{"compound": "LaTl5Te4(010) surface", "space_group": "C2/m", "system": "4.6 Å film", "method": "HSE06", "IP [eV]": 5.0}
{"compound": "TaV5Ni2", "space_group": "P-4m2", "method": "HSE06", "density of electronic states g(E) within roughly 0.4 eV on either side of the Fermi level [states/eV per atom]": 0.841}
{"compound": "orthorhombic YPdAl", "system": "neutral aluminum self-interstitial, 24-atom cell, from the pure elements", "method": "TM", "remark": "doubtful: it includes the strain energy of another functional's geometry", "E_f [eV]": 1.8}
{"compound": "Hf5C3Sn2", "space_group": "P-1", "system": "neutral Sn-on-Hf antisite (site 2 of 3), 30-atom cell, from the pure elements", "method": "PET-OMat-S (machine-learned potential)", "E_f [eV]": 4.3}
{"compound": "Au5Ag6Cu(001) surface", "space_group": "Immm", "system": "18.1 Å film", "method": "PBEsol", "work function Φ [eV]": 4.8}
{"compound": "HgMoNi2", "space_group": "P4/mmm", "method": "PBEsol+DMFT", "largest long-lived d-shell local moment in the paramagnetic state [Bohr magnetons]": 0.123, "largest instantaneous d-shell moment m_inst [Bohr magnetons]": 1.791, "ratio of the quasiparticle effective mass to the band mass": 1.333}
{"compound": "Sr2Pd6BSi", "space_group": "C2/m", "system": "neutral strontium-site vacancy, 30-atom cell, from the pure elements", "method": "BEEF-vdW", "remark": "doubtful: it includes the strain energy of another functional's geometry", "E_f [eV]": 3.1}
{"compound": "BaInAuGe2", "space_group": "I4mm", "system": "gallium substitutional on germanium, 1 in 10", "method": "r2SCAN", "energy of substitution [eV]": -0.2}
{"compound": "Ru3Ir", "space_group": "P63/mmc", "method": "r2SCAN", "density of electronic states g(E) within roughly 0.4 eV on either side of the Fermi level [states/eV per atom]": 0.814}
{"compound": "Ta5WCN5", "space_group": "Pm", "system": "neutral nitrogen-site vacancy (site 1 of 5), 24-atom cell", "method": "r²SCAN+SOC", "density of electronic states g(E) within roughly 0.4 eV on either side of the Fermi level [states/eV per atom]": 0.223}
{"compound": "Ti2Co2In", "space_group": "P4/mbm", "method": "HISS", "density of electronic states g(E) within roughly 0.2 eV on either side of the Fermi level [states/eV per atom]": 0.434}
{"compound": "Ba2BiI", "space_group": "R-3m", "method": "HISS", "m_e* [m_e]": 0.39}
{"compound": "Mn4GaAl5", "space_group": "C2/m", "method": "HSE06", "calculated band gap [eV]": 0.0}
{"compound": "RbCaCl3", "space_group": "R3c", "method": "HSE06", "calculated largest gap near E_F [eV]": 6.646, "calculated HOMO-LUMO energy gap ΔE_HL [eV]": 6.646}
{"compound": "La2Pt3AgGe4", "space_group": "P-4m2", "system": "neutral antisite germanium on the platinum sublattice (5-fold site), 30-atom cell, from the pure elements", "method": "PBEsol", "E_f [eV]": 1.4}
{"compound": "Ni3GeSe4", "space_group": "I-42m", "system": "neutral antisite selenium on the germanium sublattice, 32-atom cell", "method": "r2SCAN", "density of electronic states g(E) within roughly 0.4 eV on either side of the Fermi level [states/eV per atom]": 0.750}